First-principles data

the reactant complex of the gas-phase ligand exchange MoO2Cl2 + BH3 → MoH(O)2Cl + BH2Cl, singlet
functional: ωB97X-D3(BJ)
distance between the B and Cl atoms that become bonded in the reaction: 3.64 Å
Mayer bond order of the B–Cl bond formed in the reaction: 0.00

the reaction Ru(cod)(CO)3* → Ru(cod)(CO)2* + CO* on Ru(0001), cod: 1,5-cyclooctadiene
functional: r2SCAN+rVV10//rev-vdW-DF2
remark: the same calculation in rev-vdW-DF2 missed its lab check; a ligand is bound by another atom than usual; the saddle is mainly another motion than the bond's breaking
activation barrier relative to the adsorbed reactant: 0.07 eV